Formula, Symmetry, experimental value, Theory, Unit cell dimension a [Å], Unit cell dimension b [Å], c-axis lattice parameter [Å], D_calc [g cm⁻³], Mean nearest-neighbour (NN) spacing [Å], Cell angle beta (conventional cell) [deg]
HfTiO4, "P21/m, no. 11", HfTiO4 (Pbcn): density 7.21 g/cm³, PBEsol, 6.176, 3.849, 9.273, 4.375, 1.881, 91.35